DFT results

Ni4CaO8 in R-3m, rhombohedral, uniaxial strain ∥ [0001]: -1.5%, transverse dimensions constant / DFT-HSE06 / largest on-site spin moment 1.732 μB / E_strain 1.203 meV per atom / uniaxial stress (+ tensile, − compressive) -2.192 GPa
Ga2Fe2S5 in P-3m1, trigonal, uniaxial strain ∥ [11-20]: +2.4%, transverse dimensions constant / r2SCAN+rVV10 (remark: not the ground state) / largest on-site spin moment 3.574 μB / E_strain 3.210 meV per atom / uniaxial stress (+ tensile, − compressive) 2.549 GPa
MnLaSbO6 in P312, trigonal, (10-10) in-plane biaxial strain of -2% / DFT-HSE06 / largest on-site spin moment 2.736 μB / E_strain 8.207 meV per atom / average in-plane normal stress (+ tensile, − compressive) -5.063 GPa
FeScB2O6 in R-3, rhombohedral / mTASK (remark: not the ground state) / largest on-site spin moment 4.349 μB
RuPbTeO6 in P312, trigonal, (0001) in-plane biaxial strain of -2% / LAK / largest on-site spin moment 1.480 μB
CrHfSi2C4 in P3m1, trigonal, cell parameters taken from HfMoSi2C4 / DFT-r2SCAN / largest on-site spin moment 1.943 μB
Ir7Fe in Fm-3m, cubic / DFT-HSE06 (remark: not the ground state) / largest on-site spin moment 3.740 μB / Hill-averaged Poisson ratio 0.240 / polycrystalline P-wave velocity 5.626 km/s / transverse elastic wave velocity in the polycrystal 3.291 km/s / Debye temperature (elastic) 451.6 K
TiSrF5 in C2/c, monoclinic, at 3 GPa / DFT-PBEsol / largest on-site spin moment 0.732 μB
CsVI3 in P63/mmc / LDA+U (remark: not the ground state) / largest on-site spin moment 2.686 μB; vs measured: ordered moment 1.6 μB (CsNiCl3 type, for V, extrapolated to 0 K)
Ba2GdSbO6 in Fm-3m / OFR2 / largest on-site spin moment 6.627 μB
MoBaF6 in R-3m, rhombohedral / TASK / largest on-site spin moment 1.851 μB
FeLiF6 in R-3, rhombohedral, +5.4% shear deformation between [0001] and [11-20] / DFT (LDA) / largest on-site spin moment 2.274 μB